{"formula": "V₆Ga₂C", "sg": "I4/mmm", "case": "(101) surface, 13.2 Å thick", "xc": "LDA", "remark": "doubtful: it includes the strain energy of another functional's geometry", "specific surface energy [J/m²]": 2.78}
{"formula": "CaMg₃", "sg": "P6₃/mmc", "case": "(10-10) surface, 11.7 Å thick", "xc": "optB88-vdW", "remark": "doubtful: it includes the strain energy of another functional's geometry", "specific surface energy [J/m²]": 0.66}
{"formula": "Ti₂C", "sg": "Pnma", "case": "(100) surface, 9.9 Å thick", "xc": "PBEsol", "specific surface energy [J/m²]": 2.86}
{"formula": "Zr₈CN₂", "sg": "C2/m", "case": "(001) surface, 9.7 Å thick", "xc": "r²SCAN", "specific surface energy [J/m²]": 1.63}
{"formula": "RuIr₄", "sg": "I4/m", "case": "(100) surface, 15.1 Å thick", "xc": "LDA", "remark": "doubtful: it includes the strain energy of another functional's geometry", "specific surface energy [J/m²]": 3.90}
{"formula": "BaCaZnAs2", "sg": "Cmc21", "case": "(010) surface, 8.5 Å film", "xc": "r²SCAN", "specific surface energy [J/m²]": 0.71}
{"formula": "YPtGa₄", "sg": "Cmcm", "case": "(110) surface, 8.1 Å thick", "xc": "GAM", "remark": "doubtful: it includes the strain energy of another functional's geometry", "specific surface energy [J/m²]": 1.09}
{"formula": "CoPt2Cu", "sg": "R3m", "case": "(11-20) surface, 6.7 Å film", "xc": "EAM (force field)", "specific surface energy [J/m²]": 2.37}
{"formula": "ordered Sn₀.₂₅Ge₀.₇₅", "sg": "R-3", "case": "(11-20) surface, 5.2 Å thick", "xc": "LDA", "remark": "doubtful: it includes the strain energy of another functional's geometry", "specific surface energy [J/m²]": 0.74}
{"formula": "Mn3Co3Si2", "sg": "R3m", "case": "(11-20) surface, 5.9 Å film", "xc": "PET-OMat-S (machine-learned potential)", "specific surface energy [J/m²]": 2.18}
{"formula": "Ni₃InAl₂", "sg": "P4/mmm", "case": "(110) surface, 8.3 Å thick", "xc": "MACE-MPA-0 (machine-learned potential)", "specific surface energy [J/m²]": 1.18}
{"formula": "IrO₃", "sg": "R-3c", "case": "(11-20) surface, 12.0 Å thick", "xc": "r²SCAN+D3(BJ)-ATM", "specific surface energy [J/m²]": 1.09}
{"formula": "ScVSb", "sg": "Pnma", "case": "(100) surface, 10.7 Å thick", "xc": "PBEsol", "specific surface energy [J/m²]": 2.02}
{"formula": "NaAlPo₂", "sg": "I4/mcm", "case": "(101) surface, 8.0 Å thick", "xc": "HSE06", "remark": "doubtful: it includes the strain energy of another functional's geometry", "specific surface energy [J/m²]": 0.36}
{"formula": "KLi₂LuSb₂", "sg": "P-3m1", "case": "(11-20) surface, 9.2 Å thick", "xc": "PBEsol", "specific surface energy [J/m²]": 0.51}
{"formula": "double perovskite Ca₂CoTeO₆", "case": "(010) surface, 8.4 Å thick", "xc": "SevenNet-0 (machine-learned potential)", "specific surface energy [J/m²]": 1.01}
{"formula": "Ca₂W₂N₅", "sg": "C2/m", "case": "(001) surface, 11.4 Å thick", "xc": "HSE06", "remark": "doubtful: it includes the strain energy of another functional's geometry", "specific surface energy [J/m²]": 0.75}
{"formula": "GaAl₂PSb₂", "sg": "Imm2", "case": "(100) surface, 6.3 Å thick", "xc": "LDA", "remark": "doubtful: it includes the strain energy of another functional's geometry", "specific surface energy [J/m²]": 0.76}
{"formula": "YTaO₄", "sg": "Pmn2₁", "case": "(100) surface, 5.3 Å thick", "xc": "r²SCAN", "specific surface energy [J/m²]": 1.16}
{"formula": "Mg₂Pd₄AuBi", "sg": "R-3m", "case": "(11-20) surface, 6.8 Å thick", "xc": "r²SCAN", "specific surface energy [J/m²]": 0.96}
{"formula": "TiTa", "sg": "Cmmm", "case": "(100) surface, 4.6 Å film", "xc": "EAM (force field)", "specific surface energy [J/m²]": 1.63}
{"formula": "Ta₄NiP", "sg": "P4/mcc", "case": "(101) surface, 7.6 Å thick", "xc": "LDA", "remark": "doubtful: it includes the strain energy of another functional's geometry", "specific surface energy [J/m²]": 3.12}
{"formula": "Au₆Cu₅", "sg": "Immm", "case": "(001) surface, 5.9 Å thick", "xc": "PBEsol", "specific surface energy [J/m²]": 1.37}
{"formula": "ordered In₀.₅Ga₀.₅Bi", "sg": "I-42d", "case": "(110) surface, 4.6 Å thick", "xc": "LDA", "remark": "doubtful: it includes the strain energy of another functional's geometry", "specific surface energy [J/m²]": 0.42}
{"formula": "YSc₄AlN₆", "sg": "C2/m", "case": "(100) surface, 9.5 Å thick", "xc": "HISS", "remark": "doubtful: it includes the strain energy of another functional's geometry", "specific surface energy [J/m²]": 2.91}
{"formula": "AgCuNiSn", "sg": "Ama2", "case": "(010) surface, 13.4 Å thick", "xc": "HSE06", "remark": "doubtful: it includes the strain energy of another functional's geometry", "specific surface energy [J/m²]": 0.84}
{"formula": "LaCuGa3", "sg": "I4mm", "case": "(100) surface, 6.4 Å film", "xc": "MACE-MPA-0 (machine-learned potential)", "specific surface energy [J/m²]": 1.00}
{"formula": "LiRhS₂", "sg": "P-3m1", "case": "(10-10) surface, 12.4 Å thick", "xc": "MACE-MPA-0 (machine-learned potential)", "specific surface energy [J/m²]": 0.76}
{"formula": "Sr₃Ti₂O₆", "sg": "I4/mmm", "case": "(101) surface, 3.8 Å thick", "xc": "PBEsol", "specific surface energy [J/m²]": 1.03}
{"formula": "V5Co", "sg": "Cmmm", "case": "(010) surface, 12.2 Å film", "xc": "r²SCAN", "specific surface energy [J/m²]": 3.14}
{"formula": "RuCoCu₂Al₆", "sg": "P3m1", "case": "(11-20) surface, 4.1 Å thick", "xc": "WC", "remark": "doubtful: it includes the strain energy of another functional's geometry", "specific surface energy [J/m²]": 1.84}
{"formula": "Hf₂Ni₃CuAl₂", "sg": "P3m1", "case": "(11-20) surface, 8.2 Å thick", "xc": "r²SCAN+rVV10", "specific surface energy [J/m²]": 2.49}